Computed values

Task: estimate the r²SCAN+rVV10 result for P4O7S (space group No. 11).
Answer: calculated band gap E_g 3.85 eV

Task: estimate the r²SCAN with independent particles and HSE06's gap, where absorption reaches 1 per μm result for K2SnP2 (space group Ibam) (gap: HSE06, wavelength: 589, thickness: 500) (remark: by direct transitions alone, 0.32 eV above the indirect gap).
Answer: absorption onset (α = 1 μm⁻¹) 2.41 eV

Q: What does DFT (r2SCAN) give for NaCaAlH6 (space group No. 216)?
A: The V/N is 10.1 A^3/atom.

Task: estimate the hybrid DFT (HSE06) result for SiBrCl (space group No. 11).
Answer: calculated band gap E_g 2.66 eV

When Bi2O3 (P21/c) is measured, the formation enthalpy is -577 kJ/mol (298 K).
Task: estimate the r²SCAN+rVV10 result for Bi2O3 (space group No. 45).
Answer: enthalpy of formation -1.33 eV per atom

Q: What does r²SCAN+U+rVV10 give for BaSr2NiO4 (space group No. 71)?
A: The enthalpy of formation is -2.53 eV per atom.

Q: What does r²SCAN+rVV10 give for ordered Mg0.75Zn0.25Te (space group No. 121)?
A: The V/N is 32.0 A^3/atom.

Q: What does r²SCAN+rVV10 give for RhI2Cl (space group Cmc21)?
A: The highest hole effective mass in any crystal direction is 2.80 m0, the separation ΔE between the top valence band and the next lower band at the hole band edge is 0.22 eV, the minimum interband spacing to the next-higher band over near-edge electron states is 0.07 eV, the minimum energy spacing between the highest and second-highest valence bands near the band edge is 0.00 eV, the electron effective mass along the lightest in-plane direction is 1.26 m0 and the in-plane electron mass anisotropy m*_max/m*_min is 2.5.

Task: estimate the r²SCAN+rVV10 result for BaMgS2 (space group Cmc21) (remark: without LO-TO splitting).
Answer: highest optical phonon frequency at Γ 411 1/cm

Task: estimate the r²SCAN+rVV10 result for Zn2SnSe4 (space group No. 82).
Answer: electron Fröhlich coupling constant α 0.38, E_b of the large electron polaron 9.8 meV, Fröhlich hole–LO-phonon coupling constant α 0.73, E_b of the large hole polaron 18.9 meV, mean LO-phonon energy E_LO 25 meV and static dielectric constant used in the polaron calculation 10.4

Q: What does r²SCAN+rVV10 give for ThPo (space group No. 187)?
A: The density is 10.97 g/cm^3, the cohesive energy E_c is 5.28 eV per atom and the electronic DOS g(E_F) is 0.263 per eV per atom.

Task: estimate the r²SCAN+rVV10, from the optical spectrum result for Ba2SnBi2 (space group No. 71).
Answer: free-carrier plasma energy 3.17 eV

Task: estimate the r²SCAN+rVV10 result for Rb2Te2 (space group No. 55).
Answer: enthalpy of formation -1.03 eV per atom

Task: estimate the DFT (r2SCAN) result for LiScC2 (space group No. 71).
Answer: highest Γ-point phonon frequency without LO–TO splitting 1506 1/cm, lowest optic-mode frequency ω_opt,min 197 1/cm and root mean square phonon frequency ω_rms 534 1/cm

Q: What does hybrid DFT (HSE06) give for calcite-type LuBO3?
A: The net magnetic moment μ is 0.00 μB per atom.

Q: What does DFT (r2SCAN) give for MgTaOs2 (space group No. 225)?
A: The calculated band gap E_g is 0.00 eV.

Q: What does DFT (r2SCAN) give for BaCu2As2 (space group No. 139)?
A: The width of the transparency window above the lowest plasmon is 0.00 eV, the width of the photon-energy range with indefinite permittivity is 0.29 eV, the C* is 4, the lightness L* is 63, the redness (a*) is 1 and the color coordinate b* is 4.

Task: estimate the r²SCAN, for the best-conducting or the mean polarisation result for OsO2 (space group P42/mnm).
Answer: lowest plasmon energy ħω_p (highest-conductivity or averaged polarization) 2.63 eV

Task: estimate the DFT (r2SCAN) result for Li3In (space group No. 225).
Answer: density 3.06 g/cm^3, energy relative to competing phases 10 meV/atom, cohesive energy E_c 2.07 eV per atom and electronic DOS g(E_F) 0.37 per eV per atom

Task: estimate the DFT (r2SCAN) result for PtCdSn (space group No. 216).
Answer: V/N 21.7 A^3/atom

Task: estimate the HSE06+D3 result for NH4GaHBr3 (space group No. 198).
Answer: V/N 20.1 A^3/atom

Task: estimate the hybrid DFT (HSE06) result for Cs2TeSe4 (space group Cmcm).
Answer: calculated lowest direct bandgap 1.73 eV

Task: estimate the r²SCAN, for the best-conducting or the mean polarisation result for FeSi-type PdAl (remark: above a zero of ε1 at 0.62 eV that is too damped to count).
Answer: lowest plasmon energy ħω_p (highest-conductivity or averaged polarization) 18.91 eV

Task: estimate the DFT (r2SCAN) result for AsTeI (space group No. 156).
Answer: electronic part of the relative permittivity at the r²SCAN level 15.50